formula	symmetry	functional	atomic volume [A^3/atom]
BrK₂N₃	P4/mbm	revTPSS	22.2